Calculated properties

Crystal & Space group & Functional & Remark & Incompressibility [GPa] \\
\hline
sodium tetrathioantimonate & I-43m & DFT-PBE & doubtful: the cell is unstable against strain in DFT & 22 \\
N6 Nb5 Ta1 & Pmm2 & MACE-MPA-0 (machine-learned potential) & - & 407 \\
Ta2WRu & P4/mmm & DFT-PBEsol & - & 270 \\
In3 O6 Sc1 & R3 & SevenNet-0 (machine-learned potential) & - & 156 \\
ordered TaAs0.5P0.5 & Imm2 & PET-MAD-S 1.6 (machine-learned potential) & - & 171 \\
Al1 Ga3 Se2 Te2 & P3m1 & PET-OMat-S+D3(BJ) (machine-learned potential) & - & 28 \\
B8 Co1 Fe6 Ni1 & C2 & MACE-MPA-0 (machine-learned potential) & - & 249 \\
Co2 Fe1 Ni1 & P4/mmm & EAM (force field) & - & 161 \\
O6 Sc2 Sn1 Zn1 & R3 & DFT-PBEsol & - & 169 \\
Cd3 Mg3 S8 Se4 Zn6 & Cm & PET-MAD-S 1.6 (machine-learned potential) & - & 61 \\
Mg2SnSiO6 & R3 & DFT-PBE & - & 157 \\
Ba2 K3 Na1 O8 Sn2 & P1 & MACE-MPA-0 (machine-learned potential) & - & 45 \\
ordered Zr0.5Ti0.5Pb & Pmma & PET-MAD-S 1.6 (machine-learned potential) & doubtful & 83 \\
Ga3 In1 Se3 Te1 & P3m1 & PBE+D3(BJ) & - & 28 \\
C1 O1 Ti2 & R-3m & DFT-PBEsol & - & 243 \\
Bi4 Mg1 O12 Zn1 & Pm & DFT-PBEsol & - & 91 \\